formula  functional  ΔE vs. initial structure [eV]
Si: silicon with 2 O and 1 H added, in charge state −1, structure c03d08  Ours   (PBEsol)  -0.76